First-principles data

| Formula | Symmetry | Case | Method | Calculated energy gap [eV] |
|---|---|---|---|---|
| LiAlCl4 | I-4 | - | PBE0 | 7.92 |
| intermetallic Ru2CuAl | Pmmm | - | LAK | 0.00 |
| MoN2 (molybdenum dinitride) | P-6m2 | (0001) plane strained biaxially by -3%, remaining dimensions unchanged | OFR2 | 1.06 |
| rubidium potassium sodium sulfide (RbK3Na4S4) | I4mm | strained +3.6% in shear between [100] and [001] | PBEsol | 2.42 |